DFT results

the aqueous half-reaction [RuO3(OH)(H2O)] + e⁻ ⇌ [RuO3(OH)(H2O)]⁻ by r2SCAN-D4/SMD//B3LYP-D4 with 12 explicit outer waters (remark: the method's mean absolute error on like measurements is 0.30 V; spin-contaminated) -> standard reduction potential vs SHE 1.13 V
the aqueous half-reaction [VO2(OH)2]⁻ + H2O + H⁺ + e⁻ ⇌ [VO(OH)3(H2O)]⁻ by r2SCAN-D4/SMD//B3LYP-D4 with no outer waters (remark: the same calculation in ωB97M-V/SMD missed its lab check; the method's mean absolute error on like measurements is 0.26 V) -> standard reduction potential vs SHE -0.36 V
aqueous half-reaction [Co(HO2)(H2O2)(O2)(H2O)3] + e⁻ ⇌ [Co(HO2)3(H2O)3]⁻, ligand, in any protonation state: peroxide by ωB97M-V/SMD//B3LYP-D4 with 12 explicit outer waters (remark: the method's mean absolute error on like measurements is 0.19 V; a ligand is largely a radical, so the oxidation state is only formal) -> standard reduction potential vs SHE 0.74 V
aqueous half-reaction [VOCl(OH)(H2O)3]⁺ + e⁻ ⇌ [VOCl(OH)(H2O)2] + H2O by r2SCAN-D4/SMD//B3LYP-D4 with 12 explicit outer waters (remark: the method's mean absolute error on like measurements is 0.30 V) -> standard reduction potential vs SHE 0.76 V
aqueous half-reaction [SnF(OH)3(H2O)2] + 2 e⁻ ⇌ [SnF(OH)3]²⁻ + 2 H2O by DLPNO-CCSD(T)/CBS//B3LYP-D4 plus ωB97M-V/SMD solvation with no outer waters and a literature proton hydration energy (remark: the same calculation in ωB97M-V/SMD missed its lab check; the method's mean absolute error on like measurements is 0.29 V) -> standard reduction potential vs SHE -0.67 V
the aqueous half-reaction [SnF2(OH)4]²⁻ + 2 H⁺ + 2 e⁻ ⇌ [SnF2(OH)2]²⁻ + 2 H2O by DLPNO-CCSD(T)/CBS//B3LYP-D4 plus ωB97M-V/SMD solvation with no outer waters (remark: the same calculation in ωB97M-V/SMD missed its lab check; the method's mean absolute error on like measurements is 0.29 V) -> standard reduction potential vs SHE -0.16 V
aqueous half-reaction [Co(OH)3(H2O)3] + e⁻ ⇌ [Co(OH)3(H2O)]⁻ + 2 H2O by PBE0-D3(BJ)/SMD//B3LYP-D4 with no outer waters and a literature proton hydration energy (remark: the same calculation in ωB97M-V/SMD missed its lab check; the method's mean absolute error on like measurements is 0.38 V) -> standard reduction potential vs SHE 1.16 V
aqueous half-reaction [Cu(C4H4NO2)(H2O)4]⁺ + e⁻ ⇌ [Cu(C4H4NO2)(H2O)] + 3 H2O, ligand, in any protonation state: succinimidate by PBE0-D3(BJ)/SMD//B3LYP-D4 with 12 explicit outer waters (remark: the method's mean absolute error on like measurements is 0.19 V) -> standard reduction potential vs SHE 0.42 V
the aqueous half-reaction [VOF(H2O)4]⁺ + H⁺ + e⁻ ⇌ [VF(OH)(H2O)4]⁺ by PBE0-D3(BJ)/SMD//B3LYP-D4 with no outer waters (remark: the same calculation in ωB97M-V/SMD missed its lab check; the method's mean absolute error on like measurements is 0.38 V) -> standard reduction potential vs SHE 0.54 V
aqueous half-reaction [Cu(C2H3N3)(H2O)5]²⁺ + e⁻ ⇌ [Cu(C2H3N3)(H2O)2]⁺ + 3 H2O, ligand, in any protonation state: 1,2,4-triazole by PBE0-D3(BJ)/SMD//B3LYP-D4 with no outer waters and a literature proton hydration energy (remark: the same calculation in ωB97M-V/SMD missed its lab check; the method's mean absolute error on like measurements is 0.38 V) -> standard reduction potential vs SHE 0.67 V
redox pair [Ru(OH)2(H2O)4]⁺/[Ru(OH)2(H2O)4]⁰ (aqueous, n = 1) by r2SCAN-D4/SMD//B3LYP-D4 with 12 explicit outer waters (remark: the method's mean absolute error on like measurements is 0.30 V) -> standard reduction potential vs SHE -1.04 V
redox pair [Ru(SO4)(H2O)5]⁺/[Ru(SO4)(H2O)5]⁰ (aqueous, n = 1), ligand, in any protonation state: sulfate by ωB97M-V/SMD//B3LYP-D4 with 12 explicit outer waters (remark: the method's mean absolute error on like measurements is 0.19 V; a structure keeps a stray imaginary mode) -> standard reduction potential vs SHE 0.30 V